At the r2SCAN on HSE06 geometries level, Rh on Hf's site in monoclinic HfO2 (P21/c) (charge +2, spin 3/2, about C1 symmetry, nucleus: O with 1 Rh at 1.90 Å and 2 Hf at 2.13 Å, 1.9 Å from the atom with the most spin) (remark: a lower, rearranged state exists; in a test radical the isotropic part was over 25% off the all-electron value) shows an isotropic ¹⁷O hyperfine coupling a of -6.22 MHz and an axial ¹⁷O hyperfine coupling b (A∥ = a + 2b) of -7.46 MHz.
At the DD-PBE0 on HSE06 geometries level, the Hf_La-Zr_La complex in A-type La2O3 (charge +1, spin 1/2, about Cs symmetry, nucleus: O with 1 Zr at 2.05 Å and 3 La at 2.44 to 2.80 Å, part of the defect, 2.05 Å from the atom with the most spin) (remark: this charge is never the stable one) shows an isotropic ¹⁷O hyperfine coupling a of -10.7 MHz, an axial ¹⁷O hyperfine coupling b (A∥ = a + 2b) of -1.46 MHz, a quadrupole coupling eQVzz/h of ¹⁷O of 0.82 MHz and a net spin on the atom (in its Voronoi cell) of 0.013 electrons.
At the r2SCAN on HSE06 geometries level, the Nb_Zr-Sc_Zr complex in m-O2Zr (charge +1, spin 1/2, about C1 symmetry, nucleus: O with 3 Zr at 2.04 to 2.18 Å, 2.87 Å from the atom with the most spin) (remark: a lower, rearranged state exists; in a test radical the isotropic part was over 25% off the all-electron value) shows an isotropic ¹⁷O hyperfine coupling a of -7.12 MHz and an axial ¹⁷O hyperfine coupling b (A∥ = a + 2b) of -7.51 MHz.
According to r2SCAN on HSE06 geometries, Zr on Y's site next to Zr on Y's site in cubic Y2O3 (Ia-3) (charge -1, spin 1/2, on the Y site with 6 O at a mean 2.28 Å and the Y site with 6 O at a mean 2.28 Å, about C1 symmetry, nucleus: O with 1 Zr at 2.16 Å and 3 Y at 2.25 to 2.32 Å, 2.16 Å from the atom with the most spin) (remark: in a test radical the isotropic part was over 25% off the all-electron value) has an isotropic ¹⁷O hyperfine coupling a of -9.96 MHz and an axial ¹⁷O hyperfine coupling b (A∥ = a + 2b) of -3.85 MHz.
According to PBEsol on HSE06 geometries, the Ge_Si-K_i complex in quartz (O2Si) (P3_221, no. 154) (charge 0, spin 1/2, about C1 symmetry, nucleus: O with 1 Si at 1.60 Å, 1 Ge at 1.86 Å and 1 K at 2.46 Å, 1.86 Å from the atom with the most spin) (remark: this charge is never the stable one) has an isotropic ¹⁷O hyperfine coupling a of -56.3 MHz, an axial ¹⁷O hyperfine coupling b (A∥ = a + 2b) of -6.93 MHz, a quadrupole coupling eQVzz/h of ¹⁷O of -6.00 MHz and a net spin on the atom (in its Voronoi cell) of 0.049 electrons.
At the r2SCAN on HSE06 geometries level, Ir_In in bixbyite In2O3 (Ia-3, no. 206) (charge +2, spin 1, on the In site with 6 O at a mean 2.18 Å, about Ci symmetry, nucleus: O with 1 Ir at 1.91 Å and 3 In at 2.27 to 2.40 Å, 1.91 Å from the atom with the most spin, mean of 2 alike) (remark: in a test radical the isotropic part was over 25% off the all-electron value) shows an isotropic ¹⁷O hyperfine coupling a of -15.2 MHz and an axial ¹⁷O hyperfine coupling b (A∥ = a + 2b) of 9.09 MHz.
According to HSE06 hybrid DFT, the Al_Ga-Mg_Ga complex in β-Ga2O3 (C2/m, no. 12) (charge +1, spin 1, on the Ga site with 6 O at a mean 2.00 Å and the Ga site with 6 O at a mean 2.00 Å, about C1 symmetry, nucleus: O with 1 Ga at 1.93 Å, 1 Al at 2.00 Å and 1 Mg at 2.16 Å, 3.23 Å from the atom with the most spin) has an isotropic ¹⁷O hyperfine coupling a of -26.4 MHz, an axial ¹⁷O hyperfine coupling b (A∥ = a + 2b) of -63.8 MHz, a quadrupole coupling eQVzz/h of ¹⁷O of -13.8 MHz, a field-gradient asymmetry η of 0.44, a net spin on the atom (in its Voronoi cell) of 0.857 electrons and a net s spin on the atom (in its PAW sphere) of 0.013 electrons.
At the PBEsol on HSE06 geometries level, Rh_i in α-Al2O3 (charge +2, spin 1/2, about Ci symmetry, nucleus: O with 4 Al at 1.90 to 2.10 Å and 1 Rh at 2.01 Å, 2.01 Å from the atom with the most spin, mean of 4 alike) shows an isotropic ¹⁷O hyperfine coupling a of -10.0 MHz, an axial ¹⁷O hyperfine coupling b (A∥ = a + 2b) of -3.05 MHz, a quadrupole coupling eQVzz/h of ¹⁷O of -3.50 MHz and a net spin on the atom (in its Voronoi cell) of 0.013 electrons.
According to PBEsol on HSE06 geometries, F on O's site next to La on Zr's site in ZrSiO4 (I41/amd) (charge +1, spin 1/2, about C1 symmetry, nucleus: O with 1 Si at 1.66 Å and 2 Zr at 2.21 to 2.30 Å, 2.26 Å from the atom with the most spin) (remark: the defect's images may have set the spin's place) has an isotropic ¹⁷O hyperfine coupling a of -33.6 MHz, an axial ¹⁷O hyperfine coupling b (A∥ = a + 2b) of -49.4 MHz and a net spin on the atom (in its Voronoi cell) of 0.311 electrons.
According to PBEsol on HSE06 geometries, the O_C-S_C complex in diamond (C) (charge +1, spin 1/2, about Cs symmetry, nucleus: O with 2 C at 1.39 Å, part of the defect, 2.02 Å from the atom with the most spin) has an isotropic ¹⁷O hyperfine coupling a of -148 MHz, an axial ¹⁷O hyperfine coupling b (A∥ = a + 2b) of -12.3 MHz, a quadrupole coupling eQVzz/h of ¹⁷O of -12.6 MHz and a net spin on the atom (in its Voronoi cell) of 0.091 electrons.
According to DD-PBE0 on HSE06 geometries, Zn_Hf in hafnon (HfO4Si) (charge -1, spin 1/2, about Cs symmetry, nucleus: O with 1 Si at 1.57 Å and 1 Hf at 2.09 Å, 2.54 Å from the atom with the most spin) (remark: this charge is never the stable one) has an isotropic ¹⁷O hyperfine coupling a of -13.2 MHz, an axial ¹⁷O hyperfine coupling b (A∥ = a + 2b) of -15.9 MHz and a net spin on the atom (in its Voronoi cell) of 0.091 electrons.
According to PBEsol on HSE06 geometries, Cr on Sn's site in rutile SnO2 (P42/mnm) (charge -1, spin 3/2, about D2h symmetry, nucleus: O with 3 Sn at 2.06 to 2.07 Å, 4.27 Å from the atom with the most spin, mean of 8 alike) (remark: not a gapped ground state in this method) has an isotropic ¹⁷O hyperfine coupling a of -3.65 MHz, an axial ¹⁷O hyperfine coupling b (A∥ = a + 2b) of -0.14 MHz, a quadrupole coupling eQVzz/h of ¹⁷O of 6.47 MHz and a net spin on the atom (in its Voronoi cell) of 0.003 electrons.
According to HSE06 hybrid DFT, the Al_Hf-F_O complex in ordered Hf0.5Zr0.5O2 (Pc, no. 7) (polar orthorhombic phase, Hf and Zr in alternate (001) planes, charge +1, spin 1/2, on the O site with 2 Hf and 1 Zr at a mean 2.11 Å, about C1 symmetry, nucleus: O with 1 Al at 1.96 Å, 1 Zr at 2.43 Å and 1 Hf at 2.46 Å, with the most spin) (remark: a lower, rearranged state exists) has an isotropic ¹⁷O hyperfine coupling a of -53.9 MHz, an axial ¹⁷O hyperfine coupling b (A∥ = a + 2b) of -130 MHz, a quadrupole coupling eQVzz/h of ¹⁷O of -14.3 MHz, a field-gradient asymmetry η of 0.29, a net spin on the atom (in its Voronoi cell) of 0.883 electrons and a net s spin on the atom (in its PAW sphere) of 0.013 electrons.
At the r2SCAN on HSE06 geometries level, the N_O-H_i complex in MgO (charge -1, spin 1/2, about Cs symmetry, nucleus: O with 1 H at 1.98 Å and 6 Mg at 2.05 to 2.19 Å, 1.98 Å from the atom with the most spin) (remark: this charge is never the stable one; in a test radical the isotropic part was over 25% off the all-electron value) shows an isotropic ¹⁷O hyperfine coupling a of -73.4 MHz and an axial ¹⁷O hyperfine coupling b (A∥ = a + 2b) of -15.5 MHz.
According to HSE06 hybrid DFT, the Al_Ti-F_O complex in rutile O2Ti (P4_2/mnm, no. 136) (charge -1, spin 1/2, about C1 symmetry, nucleus: O with 1 Al at 1.88 Å and 2 Ti at 1.89 to 1.98 Å, 1.98 Å from the atom with the most spin) has an isotropic ¹⁷O hyperfine coupling a of 2.89 MHz, an axial ¹⁷O hyperfine coupling b (A∥ = a + 2b) of 0.45 MHz, a quadrupole coupling eQVzz/h of ¹⁷O of 2.07 MHz, a field-gradient asymmetry η of 0.34, a net spin on the atom (in its Voronoi cell) of -0.005 electrons and a net p spin on the atom (in its PAW sphere) of -0.009 electrons.
According to r2SCAN on HSE06 geometries, Y_Ge in α-quartz GeO2 (charge +1, spin 1, about C1 symmetry, nucleus: O with 2 Ge at 1.75 to 1.76 Å, 5.36 Å from the atom with the most spin) (remark: a lower, rearranged state exists; the ground state is unsure; in a test radical the isotropic part was over 25% off the all-electron value) has an isotropic ¹⁷O hyperfine coupling a of -9.28 MHz and an axial ¹⁷O hyperfine coupling b (A∥ = a + 2b) of -3.00 MHz.
According to PBEsol on HSE06 geometries, Au_Ti in antiferrodistortive O3SrTi (charge 0, spin 1/2, about C1 symmetry, nucleus: O with 1 Ti at 1.83 Å, 1 Au at 2.15 Å and 3 Sr at 2.56 to 2.80 Å, 2.15 Å from the atom with the most spin) (remark: this charge is never the stable one; some of the distortion may be the host's own) has an isotropic ¹⁷O hyperfine coupling a of -97.0 MHz, an axial ¹⁷O hyperfine coupling b (A∥ = a + 2b) of -26.5 MHz, a quadrupole coupling eQVzz/h of ¹⁷O of -3.89 MHz and a net spin on the atom (in its Voronoi cell) of 0.171 electrons.